crystal & space group & case & method & remark & electron effective mass [electron masses] \\
\hline
trigonal LiMgNaS₂ & #156 & - & r2SCAN+D3(BJ) & - & 0.30 \\
monoclinic BaBrH₃Sr & #12 & - & optPBE-vdW & doubtful & 0.57 \\
Li3AgI4 & I-42m & - & r2SCAN+SOC & - & 0.34 \\
tetragonal AuCuIn₂Te₄ & #82 & - & HISS+SOC & - & 0.06 \\
Mg2HfTiO6 & R3 & - & MS0 & doubtful & 4.03 \\
tetragonal As₂Mg & #98 & - & r²SCAN & - & 0.16 \\
MgCd2HgTe4 & Amm2 & - & LDA & - & 0.04 \\
cubic Ba₂CaH₆ & #225 & - & r2SCAN+D3(BJ) & - & 0.42 \\
monoclinic Br₄Cl₂InSr₂Tl & #6 & - & vdW-DF3-opt1 & - & 0.88 \\
tetragonal Cl₅Cs₂ITh & #107 & - & PBEsol & doubtful & 4.80 \\
monoclinic Al₂INaS₃ & #8 & - & PBEsol & - & 0.35 \\
rhombohedral N₂SiZn & #166 & +1.6% axial strain in the [0001] direction & mBJ & - & 0.48 \\
tetragonal CdMgS₄Zn₂ & #111 & - & PBEsol & - & 0.18 \\
Mg2CuInS4 & I-42m & - & LDA & - & 0.18 \\
tetragonal Br₄Cl₂Rb₂Ti & #139 & - & LDA & - & 1.72 \\
monoclinic AlCaN₃Si & #4 & - & r2SCAN+rVV10 & - & 1.10 \\
BiSbSeTe2 & R-3m & - & r2SCAN+rVV10 & - & 0.10 \\
trigonal As₂BaO₈Zr & #147 & - & MS0 & doubtful & 0.60 \\
trigonal BaCa₂Sb₂ & #164 & - & HSE06 & - & 0.49 \\
Ba2AsTaO6 & Fm-3m & - & TASK & - & 0.75 \\
rhombohedral Br₆In₂Ra & #146 & - & LAK & - & 0.98 \\
rhombohedral AuS₂Sc & #160 & - & EV93 & - & 0.49 \\
monoclinic BaCa₃SrTe₅ & #8 & - & PBEsol & doubtful & 0.35 \\
In3Al2P3As2 & R3m & - & r2SCAN-L & - & 0.10 \\